First-principles data

Calculations on a surface Ru atom (bonded to 9 Ru, and to W of the adsorbate; 0.1 Å above the adsorbate-free surface's top heavy atom; one of 2 alike) beside the adsorbed product of the step WF4* → WF3* + F* (earlier: WF6 dissociates at its bond to F, then the fragment gives F to the face) on bare Ru(0001) (coverage 0.99 per nm²) with r²SCAN+rVV10 (remark: the product may have lower forms) yield a shortest Ru–Ru bond length of 2.59 Å, a longest Ru–Ru bond of 2.94 Å and a Ru(surface)-W(adsorbate) bond distance of 2.37 Å.